First-principles data

We ran LDA on Pt2IrGe [Fmmm] and found that its density of states N(E) averaged over approximately EF ± 0.2 eV is 0.662 states/eV per atom.
We ran LDA on InIr7 [Fm-3m] (remark: doubtful) and found that its density of states N(E) averaged over approximately EF ± 0.2 eV is 0.776 states/eV per atom.
We ran r2SCAN-L on AuPd4La [Cmmm] and found that its density of states N(E) averaged over approximately EF ± 0.2 eV is 0.488 states/eV per atom.
We ran PBEsol on Ag5Co [Cmmm] (in the unit cell of PtAg5) and found that its density of states N(E) averaged over approximately EF ± 0.2 eV is 0.761 states/eV per atom, its spin polarisation in the vicinity of the Fermi level is -62.05 % and its maximum atom-resolved spin moment is 1.765 Bohr magnetons.